Computed values

Nb3CuAu2Zn6 (Cmmm), -3.6% uniaxial strain along [010]; HSE; calculated E_gap 0.0 eV
Pb2CaBr6 (R-3m); rVV10; average volume per atom 34 Å^3/atom